Simulation summary

DFT-HSE06 gives RbSrH2F (P4/mmm) a lowest zone-center optical phonon frequency (negative if imaginary) of -36.16 cm-1.